| compound | space group | system | method | remark | result |
|---|---|---|---|---|---|
| Sc3SeS2 | Immm | (001) surface plane, 11.1 Å thick layer | optB86b-vdW | - | DOS near EF (about ±0.2 eV) 0.623 states/eV per atom |
| Pd3Ni3Ge2Si | P-62m | (10-10) surface plane, 21.5 Å thick layer | DFT-r2SCAN | - | DOS near EF (about ±0.2 eV) 0.304 states/eV per atom |
| PtPdNi2 | - | (11-20) film, about 8 Å thick, with Zn for the outermost Pd | DFT-PBEsol | - | DOS near EF (about ±0.2 eV) 1.409 states/eV per atom; spin polarization around the Fermi energy -64.61 %; max. atomic spin moment ms 0.817 μB |
| RhCoCu2Al6 | P3m1 | (11-20) surface plane, 4.1 Å thick layer | DFT-HSE06 | doubtful | DOS near EF (about ±0.2 eV) 0.357 states/eV per atom |
| BaMgAu2 | R-3m | (10-10) surface, 8.1 Å film | DFT-r2SCAN | - | DOS near EF (about ±0.2 eV) 0.473 states/eV per atom |
| YbCr2Si2 | I4/mmm | - | DFT-PBEsol | doubtful | DOS near EF (about ±0.2 eV) 1.277 states/eV per atom |
| NiCuSb2 | P-3m1 | (10-10) surface plane, 7.0 Å thick layer | DFT-PBEsol | - | DOS near EF (about ±0.2 eV) 0.562 states/eV per atom |
| Ti3In2 | - | (10-11) film, ~8 Å thick ({411} of the parent cubic lattice), outermost In replaced by Al | DFT (LDA) | - | DOS near EF (about ±0.2 eV) 1.353 states/eV per atom; spin polarization around the Fermi energy -2.01 %; max. atomic spin moment ms 0.977 μB |
| SrPdSb | P-6m2 | (11-20) surface plane, 4.5 Å thick layer | r2SCAN+D3(BJ)-ATM+SOC | - | DOS near EF (about ±0.2 eV) 0.943 states/eV per atom |
| Co2NiCu3 | P3m1 | (11-20) surface, 6.2 Å film | DFT-PBEsol | - | DOS near EF (about ±0.2 eV) 0.965 states/eV per atom; spin polarization around the Fermi energy -65.62 %; max. atomic spin moment ms 1.905 μB |
| Y2Ni2Te | P-6m2 | (11-20) surface, 8.0 Å film | DFT-PBEsol | - | DOS near EF (about ±0.2 eV) 0.808 states/eV per atom |
| Ti3Nb3Ge2Si | P-62m | - | DFT-HSE06 | - | DOS near EF (about ±0.2 eV) 0.410 states/eV per atom |
| Rh4Zn3Sb | I4/mmm | - | DFT-HSE06 | - | DOS near EF (about ±0.2 eV) 0.134 states/eV per atom |
| Ti2Ru3Al | P4/mmm | (101) surface plane, 8.6 Å thick layer | DFT-PBEsol | - | DOS near EF (about ±0.2 eV) 0.500 states/eV per atom |
| Sc2ZrO | P6_3/mmc | (11-20) surface plane, 6.3 Å thick layer | DFT-r2SCAN | - | DOS near EF (about ±0.2 eV) 0.937 states/eV per atom |
| IrCoPtAl | P4mm | - | DFT (LDA) | - | DOS near EF (about ±0.2 eV) 0.900 states/eV per atom; average Fermi velocity 2.838 10⁵ m/s; spin polarization around the Fermi energy -55.65 %; max. atomic spin moment ms 1.839 μB |
| Rh3Ga2Al2 | R-3m | - | DFT-PBEsol | - | DOS near EF (about ±0.2 eV) 0.476 states/eV per atom; Voigt–Reuss–Hill shear modulus 47.56 GPa; E_Hill 130.6 GPa; elastic stiffness coefficient c11 277.9 GPa; elastic stiffness coefficient c12 125.4 GPa; elastic stiffness coefficient c13 111.7 GPa |
| Pd3AgZn | C2/m | - | DFT-PBEsol | - | DOS near EF (about ±0.2 eV) 0.415 states/eV per atom; Voigt–Reuss–Hill shear modulus 47.76 GPa; E_Hill 130.8 GPa; polycrystalline Poisson's ratio ν (Hill average) 0.369; longitudinal acoustic velocity (polycrystalline average) 4.543 km s⁻¹; S-wave velocity of the polycrystalline material 2.067 km s⁻¹ |
| Mg2Pt4Pd2B | - | (101) film, ~9 Å thick ({111} of the parent cubic lattice), outermost Mg replaced by Hg | DFT-HSE06 | doubtful | DOS near EF (about ±0.2 eV) 0.310 states/eV per atom |
| W2NiB2 | Immm | - | HSE12s | - | DOS near EF (about ±0.2 eV) 0.218 states/eV per atom |
| silver(II) sulfate (AgSO4) | I-4 | - | DFT-HSE06 | - | DOS near EF (about ±0.2 eV) 0.492 states/eV per atom |
| MoCuAl4 | P4/mmm | (101) surface plane, 13.5 Å thick layer | DFT-PBEsol | doubtful: the cells may differ in a second way, such as a distortion that only some of them made, so their differences needn't come from the stated change | DOS near EF (about ±0.2 eV) 0.534 states/eV per atom |
| InAu2Sb | Pmmn | - | DFT-r2SCAN | - | DOS near EF (about ±0.2 eV) 0.308 states/eV per atom |
| NbMoS3Se | Cm | sheet, number of layers: 2 | r2SCAN+D3(BJ) | - | DOS near EF (about ±0.2 eV) 0.342 states/eV per atom; spin polarization around the Fermi energy 29.36 %; max. atomic spin moment ms 0.220 μB |
| Y2RhGa3 | P63/mmc | (10-10) surface, 9.4 Å film | DFT-HSE06 | - | DOS near EF (about ±0.2 eV) 0.350 states/eV per atom |
| CrB-type ScGa | - | (100) surface plane, 4.0 Å thick layer | HISS | - | DOS near EF (about ±0.2 eV) 1.193 states/eV per atom |
| Rh2NiAl3 | P4/mmm | (101) surface, 11.2 Å film | DFT (LDA) | - | DOS near EF (about ±0.2 eV) 0.543 states/eV per atom |
| VAu | P21/m | (010) surface, 5.5 Å film | r2SCAN+SOC | - | DOS near EF (about ±0.2 eV) 0.786 states/eV per atom |
| CrRh3 | I4/mmm | - | TASK | - | DOS near EF (about ±0.2 eV) 1.012 states/eV per atom; average Fermi velocity 4.064 10⁵ m/s; spin polarization around the Fermi energy 16.62 %; max. atomic spin moment ms 3.379 μB |
| Ti5TaCo4 | P4/mmm | - | DFT-PBEsol | - | DOS near EF (about ±0.2 eV) 1.025 states/eV per atom; spin polarization around the Fermi energy 6.40 %; Voigt–Reuss–Hill shear modulus 56.08 GPa; E_Hill 152.2 GPa; elastic stiffness coefficient c11 262.5 GPa; elastic stiffness coefficient c12 141.5 GPa |
| TaNbC2 | R3m | (11-20) surface, 6.2 Å film | DFT-r2SCAN | - | DOS near EF (about ±0.2 eV) 0.368 states/eV per atom |
| Ag2In | - | (101) film, ~8 Å thick ({610} of the parent cubic lattice), outermost In replaced by Bi | WC | - | DOS near EF (about ±0.2 eV) 0.360 states/eV per atom |